## a-SiO₂ with an OH site density of 4.1 sites/nm², reaction O-H* + HfCp2Me2 → O-Hf(C5H5)2Me* + CH4 (HfCp2Me2 = bis(cyclopentadienyl)dimethylhafnium), lateral cell area 1.45 nm², under 10 Pa of gas
transition-state theory on ωB97M-V//r2SCAN+rVV10 results
remark: r2SCAN+rVV10 missed its lab check on sticking probabilities; a lower path may exist; one patch of a glass that a learned potential made; the slab has a lower form
log10 of the net rate per site in s⁻¹, ignoring competing reactions (150 °C): 4.1
log10 of the net rate per site in s⁻¹, ignoring competing reactions (250 °C): 3.9
log10 of the net rate per site in s⁻¹, ignoring competing reactions (350 °C): 3.3
log10 of the net rate per site in s⁻¹, ignoring competing reactions (450 °C): 2.7